Simulation summary

crystal, symmetry, theory, result
LaNi2Al, P63/mmc, r²SCAN, "Drude plasma frequency 4.45 eV; Fermi-surface rms average of vF 4.35 ×10⁵ m/s; bulk resistivity × electron mean free path 11.7 ×10⁻¹⁶ Ω m²; ħω_p,min 3.53 eV; maximum plasma energy ħω_p 4.84 eV; product of bulk resistivity and mean free path (ρ0λ) along the optimal axis 10.3 ×10⁻¹⁶ Ω m²"
Sc6Mg5In, Cmmm, r²SCAN, "Drude plasma frequency 2.91 eV; Fermi-surface rms average of vF 2.93 ×10⁵ m/s; bulk resistivity × electron mean free path 19.2 ×10⁻¹⁶ Ω m²; ħω_p,min 2.52 eV; maximum plasma energy ħω_p 3.23 eV; product of bulk resistivity and mean free path (ρ0λ) along the optimal axis 15.7 ×10⁻¹⁶ Ω m²"
PtVTe₄, "C2/m, no. 12", r²SCAN+rVV10, "Drude plasma frequency 2.52 eV; Fermi-surface rms average of vF 4.11 ×10⁵ m/s; bulk resistivity × electron mean free path 34.4 ×10⁻¹⁶ Ω m²; ħω_p,min 1.98 eV; maximum plasma energy ħω_p 2.96 eV; product of bulk resistivity and mean free path (ρ0λ) along the optimal axis 25.1 ×10⁻¹⁶ Ω m²"
sodium thallide, "Fd3̄m, no. 227", r²SCAN, Drude plasma frequency 3.72 eV; Fermi-surface rms average of vF 7.57 ×10⁵ m/s; bulk resistivity × electron mean free path 28.7 ×10⁻¹⁶ Ω m²